DFT results

Within DFT-r2SCAN, Ti2Ni-type Hf2Co is found to have a calculated band gap of 0.00 eV. Experimentally, it has a band gap of 0 eV (E9_3, a metal, no gap).
Within DFT-r2SCAN, intermetallic Ba3Rh9Zn2In4 [Cmmm, #65] is found to have a net magnetic moment μ of 0.00 Bohr magnetons per atom.
Within GW (G0W0 from r²SCAN), the cesium lutetium selenide CsLu5Se8 [C2/m, #12] (start: r²SCAN) is found to have a calculated band gap of 2.96 eV.
Within r²SCAN+rVV10, Na3Ni4Co3O14 [R-3] (no spin) is found to have a calculated band gap of 0.62 eV.
the potassium zirconium vanadium fluoride KZrVF7 [Pnna, #52] was studied in r²SCAN+U, where its calculated band gap equals 2.34 eV.
Within DFT-HSE06, Zn3Hf4O9F4 [R3, #146] is found to have a calculated band gap of 5.40 eV.
Within DFT-r2SCAN, Mn2ZrN4 [Fd-3m] is found to have a density of 5.61 g/cc and an atomization energy per atom of 5.27 eV/atom.
Within G0W0 from r²SCAN, intermetallic LiTiPtGa [F-43m, #216] (start: r²SCAN) is found to have a minimum direct G0W0 band gap (r2SCAN starting point) of 1.82 eV and a lowest direct bandgap relative to the fundamental bandgap (one-shot GW from r2SCAN) of 0.45 eV.
the magnesium nickel technetium oxide MgNiTc2O6 [R32, #155] was studied in r²SCAN+U, where its maximum local magnetic moment equals 1.66 μ_B, its saturation magnetization equals 0.00 T and its ferromagnetic stabilization energy relative to the lowest competing magnetic order equals -163 meV per magnetic atom.
Within r²SCAN+rVV10, intermetallic Na4LiBi [R3m, #160] is found to have a density of 2.66 g/cc, a formation energy ΔEcp relative to the most competing phases of 85 meV per atom, an atomization energy per atom of 1.73 eV/atom and a density of states at the Fermi energy of 0.15 per eV per atom.
Within DFT-r2SCAN, the rubidium lithium scandium fluoride RbLi2ScF6 [R-3c, #167] is found to have a ΔHf of -3.57 eV/atom.
Within DFT-r2SCAN, Yb5Si3C [P6_3/mcm, #193] is found to have a volume per atom of 21.4 Å³ per atom.